DFT results

Crystal, Symmetry, Case, Theory, Remark, Result
UPdGa, P31m, -, PBEsol, -, density of states within about 0.4 eV of the Fermi level 1.878 states/eV per atom; spin polarisation near the Fermi level 66.34 %; largest spin moment on one atom 1.830 μB
Sc₄GeTe₄, C2/m, "Bi-on-Te substitution (4-fold site), 1 in every 24 substituted", r²SCAN, -, density of states within about 0.4 eV of the Fermi level 0.170 states/eV per atom
Ti4BTe2, I4/m, "neutral Ti-on-Te antisite, 28-atom cell", r²SCAN, "doubtful: the average over energy may be far from the value at the Fermi level itself, and can even change the other way", density of states within about 0.4 eV of the Fermi level 0.835 states/eV per atom
RuNiCu intermetallic, P3m1, "Ag-on-Ru substitution, 1 in every 9 substituted", rev-vdW-DF2, -, density of states within about 0.4 eV of the Fermi level 1.165 states/eV per atom
MgAu₈Ga₂ intermetallic, P-1, -, N12, -, density of states within about 0.4 eV of the Fermi level 0.266 states/eV per atom
rock-salt ZrC, Fm-3m, "Ca-on-Zr substitution, 1 in every 16 substituted", r²SCAN, -, density of states within about 0.4 eV of the Fermi level 0.237 states/eV per atom
IrZnGa₄ intermetallic, I4/mcm, "neutral Ir vacancy defect, 24 atoms/cell", PBEsol, -, density of states within about 0.4 eV of the Fermi level 0.390 states/eV per atom
NiAs-type TiSe, -, "Pt-on-Ti substitution, 1 in every 18 substituted", r²SCAN, -, density of states within about 0.4 eV of the Fermi level 0.721 states/eV per atom